First-principles data

formula & space group & case & theory & remark & result \\
\hline
Tl$_2$PdFBr$_3$ & Amm2, no. 38 & S replacing Br (site 1 of 2), site fraction 1/12 & rVV10 & doubtful: the moment doesn't fit the electron count, so bands are partly filled on this k-mesh & theoretical energy separation between the highest filled and lowest empty states 0.000 eV \\
Nb$_8$In & I4/mmm, no. 139 & - & GGA-PBEsol & without LO-TO splitting & ω$_{max}$(Γ) 231 cm-1 \\
ZrAgZn$_2$ & Fm$\bar{3}$m, no. 225 & - & GGA-PBEsol & - & electronic density of states near the Fermi level (within about 0.2 eV) 0.453 states/eV per atom; average Fermi velocity 5.058 10⁵ m/s; modulus of rigidity (Hill average) 45.60 GPa; isotropic Young's modulus in the Voigt–Reuss–Hill (VRH) scheme 121.4 GPa; elastic tensor component C$_{11}$ 158.6 GPa; elastic tensor component C$_{12}$ 100.5 GPa \\
TiV$_2$Ir & F$\bar{4}$3m, no. 216 & (110) slab, t$_{film}$ = 6.4 Å & GGA-PBEsol & - & surface energy 2.90 J m⁻² \\
ScGe$_2$ (scandium digermanide) & C2/c, no. 15 & Al replacing Ge (site 2 of 3), site fraction 1/32 & PET-MAD-S 1.6 (machine-learned potential) & - & energy of substitution 0.07 eV \\
W$_3$MoCrN$_5$ & P3m1, no. 156 & Zr replacing W (site 2 of 3), site fraction 1/12 & GGA-PBEsol & - & electronic density of states near the Fermi level (within about 0.4 eV) 0.598 states/eV per atom \\
SrSiBi$_2$O$_8$ & P$\bar{3}$, no. 147 & - & HSE & - & theoretical band gap 1.92 eV \\
CsAlTe$_2$ & C2, no. 5 & Sb replacing Te (4-fold site), site fraction 1/16 & HSE & doubtful & theoretical maximum bandgap in the neighbourhood of the Fermi energy 1.341 eV \\
HfZr$_2$N & Cmc2$_1$, no. 36 & (100) slab, t$_{film}$ = 8.0 Å & HSEsol & doubtful: it includes the strain energy of another functional's geometry & surface energy 2.36 J m⁻² \\
Nb2Tl5S4Cl9 & Immm & Pb substituting for Tl (6-fold site), 1 in 10 & r²SCAN & - & a 7.105 Å; lattice parameter b 9.165 Å; c lattice constant 16.11 Å; mean dopant-site bond length (CN = 6) 2.931 Å; relative change in mean atomic volume -1.803 % \\
Al$_2$C & P$\bar{3}$m1, no. 164 & - & HSE & - & electronic density of states near the Fermi level (within about 0.4 eV) 0.120 states/eV per atom \\
Ti$_3$Co$_2$Cu & P$\bar{3}$m1, no. 164 & (10$\bar{1}$0) slab, t$_{film}$ = 10.9 Å & GGA-PBEsol & - & mean nearest-neighbor separation 2.415 Å; height difference between the highest and lowest nuclei in the film 9.388 Å; closest atom–atom distance 2.191 Å \\